Compound; Space group; System; Method; Result
CrCa3O5; P4/nmm; -; r2SCAN+U; volume 14.5 Å³/atom
BaTeCl; Cmce; -; r2SCAN+rVV10; bulk modulus 34 GPa
Sc2BaTeSe3; Cmcm; -; r²SCAN; formation energy -1.99 eV/atom
TeSe5; C2; hydrogen interstitial (H_i); the study of a defect (r2SCAN+rVV10, against HSE06's band edges); defect's formation energy in mid-gap, under the growth that favours it 1.60 eV
Lu6MgPt7; R-3; (3-2-12) surface; r²SCAN; work function 3.60 eV
IrCo3Ge3Sb6Se3; R-3; -; r2SCAN+rVV10; volume 21.1 Å³/atom
BiSbSeS2; Pnma; -; HSE06+D3; volume 24.4 Å³/atom
Ta16Rb2Te5Se3Br2; Cm; -; a learned potential, on a structure that the potential relaxed and DFT didn't; "volume by a learned potential, on a structure that it relaxed and DFT didn't 22.98 Å³ per atom; formation energy by a learned potential, on a structure that it relaxed and DFT didn't -0.575 eV per atom; energy above rivals by a learned potential, on a structure that it relaxed and DFT didn't 40 meV per atom"
Ag7ZnGa7MoTe4S12; P1; -; r²SCAN; "shear modulus 19 GPa; Young's modulus 52 GPa"
SnTe3; P4/nmm; (110) surface; r²SCAN; surface energy 0.15 J/m2
Pt6VMg; Fm-3m; -; r²SCAN; "shear modulus 104 GPa; Young's modulus 271 GPa"
In6Mg6Li6Te17Se; P1; -; r²SCAN; volume 33.2 Å³/atom